First-principles data

r²SCAN on r²SCAN+rVV10 geometries run on freestanding ZrO2 membrane with (001) faces and 12 cation layers, derived from the polar oIII polymorph (Pca2_1), polar c axis, bare surfaces, positive and negative faces defined by the polarization before relaxation (remark: not checked against measurements; the film left that phase as it relaxed, and what it became depends on the search) finished: surface excess energy per unit area relative to the parent crystal, averaged over both sides = 1.733 J/m², relative energy with the bulk monoclinic (P21/c) phase set to zero = 290.6 meV per cation, vacuum-level shift on going from the negatively to the positively polarised face = -0.01 eV
harmonic transition-state theory on optB88-vdW//rev-vdW-DF2 run on H-transfer step from adsorbed CHNH2 to the Pt(111) surface, CHNH2* → CHNH* + H* (remark: the same calculation in rev-vdW-DF2 missed its lab check on barriers) finished: log10(kf/s⁻¹) at 200 °C = 4.8, log10(kf/s⁻¹) at 300 °C = 6.3, log10(kf/s⁻¹) at 400 °C = 7.4, log10 of the reverse rate coefficient in s⁻¹ per surface site at 300 °C, for unit coverages of the reacting species = 5.6
r2SCAN run on interstitial La in amorphous SiOCN containing 11% H, charge state +3, averaged over the lowest-energy site in each cell (remark: this method missed its lab check; the glass is a bond-switching model) finished: shortest interatomic distance from La = 2.53 Å
ωB97M-V//r²SCAN+rVV10 run on 2×1-reconstructed Si(100) with both atoms of each dimer terminated by one H apiece, (2,4-dimethylpentadienyl)(ethylcyclopentadienyl)ruthenium adsorbed, 1.18 nm² supercell (remark: not checked against measurements; crowded by its periodic images) finished: adsorption energy of the intact molecule, negative when bound = -0.78 eV
harmonic transition-state theory on rev-vdW-DF2 run on reaction Ru(C2H5)Cp(CO)2* → RuCp(CO)2* + C2H5* on Ru(0001) precovered with 7.5 NH per nm², surface cell area 1.59 nm² (remark: this method missed its lab check on clean surfaces' barriers; may be too fast, as any rise to the separated fragments isn't counted) finished: log10(kf/s⁻¹) at 200 °C = 3.3, log10(kf/s⁻¹) at 300 °C = 4.9, log10(kf/s⁻¹) at 400 °C = 6.1, log10 of the reactive sticking coefficient at 300 °C, neglecting site blocking by the layer = 0.0
DLPNO-CCSD(T)/CBS//B3LYP-D4 plus ωB97M-V/SMD solvation with no outer waters run on complexation of aqueous Ti(OH)4(H2O)2 by C3H4O4 to form TiO(C3H2O4)(H2O)3 plus 2 H2O, ligand, in any protonation state: malonate (remark: not checked against measurements, and ωB97M-V/SMD's mean absolute error on binding constants is 8.1 log units) finished: logarithm of the equilibrium constant (log_10 K) at 25 °C = 15.7
PBE0-D3(BJ)//ωB97X-D3(BJ) run on gas-phase DEA channel SnCl2(CO) + e⁻ → SnCl2⁻ + CO (remark: not checked against measurements) finished: thermochemical threshold Eth(0 K) = -1.40 eV
ωB97M-V//ωB97X-D3(BJ) run on gas-phase abstraction reaction of SiH3N(CH3)2 with CH3 to give SiH2N(CH3)2 and CH4 finished: quantum tunnelling correction factor at 100 °C from the Eckart model for the highest transition state = 2.1, quantum tunnelling correction factor at 200 °C from the Eckart model for the highest transition state = 1.6, quantum tunnelling correction factor at 300 °C from the Eckart model for the highest transition state = 1.4, quantum tunnelling correction factor at 400 °C from the Eckart model for the highest transition state = 1.2